Calculated properties

CsNaVCl6 (C2) | r²SCAN+U+rVV10 | effective electron mass at 2° to the a* axis: 5.9 m_e | effective mass of electrons along the crystallographic b axis: 8.3 m_e | effective mass of electrons at an angle of 2° to the crystallographic c axis: 43 m_e
sainfeldite (Ca₅(HAsO₄)₂(AsO₄)₂·4H₂O) | r2SCAN | electron m* at 9° relative to [101]: 0.51 m_e | effective mass of electrons along the crystallographic b axis: 0.52 m_e | electron m* at 24° relative to [101̄]: 0.53 m_e
InSCl (P2₁/c, No. 14) | r²SCAN+rVV10 | effective mass of electrons at an angle of 4° to the crystallographic a axis: 0.41 m_e | electron effective mass perpendicular to that direction: 0.35 m_e
CaGe₂VO₇ (C2, No. 5) | r²SCAN+U | electron effective mass me* at 9° from the (001) normal: 5.5 m_e | effective mass of electrons along the crystallographic b axis: 12 m_e | effective mass of electrons at an angle of 9° to the crystallographic a axis: 14 m_e
RbMnScTe₃ (Cmcm, No. 63) | r²SCAN+rVV10 | c-axis electron effective mass: 0.77 m_e | me* along a: 1.4 m_e | effective mass of electrons along the crystallographic b axis: 37 m_e
C4H4CoN2O10V4 (P21/m) | r²SCAN+rVV10 | effective mass of electrons at an angle of 6° to the crystallographic a axis: 2.1 m_e | electron effective mass me* at 6° from the (001) normal: 18 m_e
KYSiS₄ (P2₁, No. 4) | r2SCAN | effective mass of electrons along the crystallographic b axis: 0.93 m_e | effective mass of electrons at an angle of 4° to the crystallographic a axis: 1.3 m_e | electron effective mass me* at 4° from the (001) normal: 7.8 m_e
NaLaCu₂F₈ (I422, No. 97) | r2SCAN | electron effective mass in the ab plane: 49 m_e
Mg₃PtO₂(BO₃)₂ (C2/m, No. 12) | r2SCAN | effective mass of electrons along the crystallographic b axis: 3.5 m_e | effective mass of electrons at an angle of 6° to the crystallographic c axis: 28 m_e
Y3In3ZrSe8 (R-3m) | r²SCAN+rVV10 | electron effective mass in the ab plane: 0.49 m_e | c-axis electron effective mass: 22 m_e
Bi(TeO₃)F (Pca2₁, No. 29) | r2SCAN | c-axis electron effective mass: 1.2 m_e | effective mass of electrons along the crystallographic b axis: 1.3 m_e | me* along a: 6.4 m_e
CaMn₈O₁₆ (Pc, No. 7) | r²SCAN+U | effective mass of electrons along the crystallographic b axis: 5.4 m_e | effective electron mass at 5° to the a* axis: 6.3 m_e
C₁₆H₁₆N₄O₃ (P1̄, No. 2) | r²SCAN+rVV10 | effective mass of electrons at an angle of 2° to the crystallographic a axis: 17 m_e
KIn₂TiBr₆ (P1̄, No. 2) | r²SCAN+U+rVV10 | conduction-band effective mass at 5° to the b direction: 2.0 m_e | effective mass of electrons at an angle of 25° to the crystallographic c axis: 4.8 m_e | effective electron mass at 15° to the a* axis: 8.5 m_e
RbMnAlTe₃ (Cmcm, No. 63) | r²SCAN+rVV10 | me* along a: 0.15 m_e | c-axis electron effective mass: 1.1 m_e | effective mass of electrons along the crystallographic b axis: 1.7 m_e
Sr7H12Cl2 (P-6) | r2SCAN | electron effective mass in the ab plane: 4.8 m_e | c-axis electron effective mass: 1.7 m_e
C₅H₉CdClN₂S₃ (P1̄, No. 2) | r²SCAN+rVV10 | electron m* at 18° relative to [110]: 2.2 m_e | electron m* at 14° relative to [101]: 6.9 m_e | electron m* at 10° relative to [11̄1̄]: 11 m_e
Rb₂Na₂ThTe₄ (C2/m, No. 12) | r²SCAN+rVV10 | effective mass of electrons along the crystallographic b axis: 0.44 m_e | c-axis electron effective mass: 0.66 m_e
Ga₂TiF₆ (C2/m, No. 12) | r²SCAN+U+rVV10 | electron m* at 20° relative to [101̄]: 10 m_e | electron m* at 13° relative to [101]: 20 m_e | effective mass of electrons along the crystallographic b axis: 30 m_e
CsScP2Se7 (C2) | r²SCAN+rVV10 | effective electron mass at 3° to the a* axis: 0.32 m_e | effective mass of electrons along the crystallographic b axis: 0.47 m_e | effective mass of electrons at an angle of 3° to the crystallographic c axis: 3.8 m_e
SrCa₂VCl₈ (P2/m, No. 10) | r²SCAN+U+rVV10 | effective mass of electrons at an angle of 13° to the crystallographic c axis: 5.4 m_e | effective electron mass at 13° to the a* axis: 34 m_e
CuInHfTe₂S (Cmcm, No. 63) | r2SCAN | me* along a: 0.12 m_e | c-axis electron effective mass: 0.68 m_e | effective mass of electrons along the crystallographic b axis: 0.70 m_e
Tl₂CaCl₃F (Immm, No. 71) | r²SCAN+rVV10 | me* along a: 0.29 m_e | effective mass of electrons along the crystallographic b axis: 0.44 m_e | c-axis electron effective mass: 41 m_e
C15H15F3N2O2S (P-1) | r²SCAN+rVV10 | electron m* at 18° relative to [11̄0]: 3.3 m_e | electron m* at 8° relative to [110]: 4.9 m_e | electron effective mass me* at 10° from the (001) normal: 15 m_e
AgHg2Br5 (Cm) | r²SCAN+rVV10 | effective mass of electrons at an angle of 12° to the crystallographic c axis: 0.33 m_e | effective electron mass at 12° to the a* axis: 0.40 m_e | effective mass of electrons along the crystallographic b axis: 0.45 m_e
LiB2N2H11 (P21/c) | r²SCAN+rVV10 | effective electron mass at 12° to the a* axis: 1.1 m_e | effective mass of electrons along the crystallographic b axis: 1.2 m_e | effective mass of electrons at an angle of 12° to the crystallographic c axis: 2.3 m_e
K₄Na₃AgCl₈ (R3̄m, No. 166) | r²SCAN+rVV10 | electron effective mass in the ab plane: 0.45 m_e | c-axis electron effective mass: 0.47 m_e
Ba₃CaS₄ (P4/mmm, No. 123) | r²SCAN+rVV10 | electron effective mass in the ab plane: 0.35 m_e | c-axis electron effective mass: 1.6 m_e
CaLuAgS₃ (C2/m, No. 12) | r2SCAN | effective mass of electrons along the crystallographic b axis: 0.34 m_e | c-axis electron effective mass: 0.34 m_e | me* (⊥ bc): 1.0 m_e
MnTaVO₆ (P3̄1c, No. 163) | r²SCAN+U | electron effective mass in the ab plane: 4.0 m_e | c-axis electron effective mass: 44 m_e
CsTlB₂Cl₈ (R3̄, No. 148) | r²SCAN+rVV10 | electron effective mass in the ab plane: 0.89 m_e | c-axis electron effective mass: 2.5 m_e
K₃Ti₂Br₉ (P2₁, No. 4) | r²SCAN+U+rVV10 | effective electron mass at 19° to the a* axis: 9.9 m_e | effective mass of electrons at an angle of 19° to the crystallographic c axis: 22 m_e